Calculated properties

[DD-PBE0] F on O's site in amorphous In-Ga-Zn oxide (In:Ga:Zn = 2:1:1), at an O site originally bonded to Ga at 1.83 Å, Ga at 1.84 Å, Zn at 2.03 Å (remark: a learned potential made the glass; not checked against measurements; one site in one model): Fermi level, counted upwards from the conduction band minimum, at which the ion takes two electrons and parts into a neutral O vacancy and a distant ion (charge +1) = 0.20 eV